Simulation summary

crystal & space group & system & functional & remark & result \\
\hline
low quartz (SiO2) & - & Zr incorporated on the Si sublattice (ZrSi), spin state with total moment 0 μB for defect charge 0 and 1 μB for defect charge -1 & DFT (r2SCAN) & the same atoms are lower as another defect; such energies were too low in their lab check & vertical photoionisation energy for electron release from charge state -1 1.64 eV; vertical luminescence energy for valence-band hole capture, initial defect charge -1 4.97 eV \\
monoclinic Ga2O3 & - & Cr incorporated on the Ga sublattice (CrGa), on Ga bonded to 4 O at 1.84 Å on average, magnetization 1 μB per cell at charge +2 and 2 μB per cell at charge +1, not the lowest-energy form at charge +1 & HISS & the host also self-traps holes; such values missed their lab check & optical ionization energy (vertical) for hole detrapping from charge +2 2.59 eV \\
baddeleyite-type HfO2 & - & Sr incorporated on the Hf sublattice (SrHf), total magnetic moment 0 μB for q = 0 and 1 μB for q = -1, metastable configuration at q = 0 & HISS & one charge is never the lowest (negative U); the host also self-traps holes; such values missed their lab check & optical ionization energy (vertical) for hole detrapping from charge 0 6.46 eV \\
monoclinic ZrO2 & - & Ge incorporated on the Zr sublattice (GeZr), spin state with total moment 1 μB for defect charge +1 and 0 μB for defect charge 0 & DD-r2SCAN & the host also self-traps holes; such values missed their lab check & optical ionization energy (vertical) for hole detrapping from charge +1 2.33 eV \\
InGaZnO4 & P2/m, #10 & N incorporated on the O sublattice (NO), cation-ordered structure, O site coordinated by 2 Ga + 2 Zn, average distance 1.99 Å, total magnetic moment 1 μB for q = +2 and 2 μB for q = +1, metastable configuration for q = +1 & DD-r2SCAN & one charge is never the lowest (negative U); such values missed their lab check & vertical photoionisation energy for electron release from charge state +1 1.53 eV; vertical luminescence energy for valence-band hole capture, initial defect charge +1 2.55 eV \\
β-Si3N4 & P63/m, #176 & Si self-interstitial (Si_i), total magnetic moment 1 μB for q = -3 and 0 μB for q = -4, metastable configuration at q = -3 & DFT (r2SCAN) & an unsure charge correction; such energies were too low in their lab check & vertical photoionisation energy for electron release from charge state -4 1.64 eV; vertical luminescence energy for valence-band hole capture, initial defect charge -4 3.35 eV \\